Formula & Symmetry & System & Theory & Remark & Result \\
\hline
InGa2Al3Sb6 & P3m1 & -1% biaxial strain in the (11-20) plane & r²SCAN & - & energy relative to the unstrained cell 2.125 meV/atom; mean in-plane stress, positive in tension -1.140 GPa \\
Mg2PbSiSb4 & I-4 & -0.8% biaxial strain in the (001) plane & vdW-DF2 & - & energy relative to the unstrained cell 0.626 meV/atom; mean in-plane stress, positive in tension -0.342 GPa \\
SrOs$_{2}$O$_{6}$ & P$\bar{3}$1m & +1.5% (0001) biaxial strain & LDA & - & energy relative to the unstrained cell 5.389 meV/atom; mean in-plane stress, positive in tension 4.364 GPa \\
antifluorite dipotassium telluride & - & under uniaxial strain of +4.5% in the [001] direction, other dimensions fixed & PET-MAD-S 1.6 (machine-learned potential) & - & energy relative to the unstrained cell 6.849 meV/atom; uniaxial stress, positive in tension 1.070 GPa \\
NaBi$_{2}$TaO$_{6}$ & R3 & +1.5% (10$\bar{1}$0) biaxial strain & GGA-PBEsol & - & energy relative to the unstrained cell 1.625 meV/atom; mean in-plane stress, positive in tension 1.192 GPa \\
InAl$_{3}$P$_{3}$Sb & Pmm2 & +1.5% (001) biaxial strain & r²SCAN & - & energy relative to the unstrained cell 3.637 meV/atom; mean in-plane stress, positive in tension 1.609 GPa \\
tau-manganese aluminum & P4/mmm & uniaxial strain ε = +0.5% along [100] & HSE & doubtful & energy relative to the unstrained cell 0.217 meV/atom; uniaxial stress, positive in tension 0.897 GPa \\
ordered Ge$_{0.75}$Si$_{0.25}$ & Pmma & +1.5% (010) biaxial strain & r²SCAN & - & energy relative to the unstrained cell 5.605 meV/atom; mean in-plane stress, positive in tension 2.656 GPa \\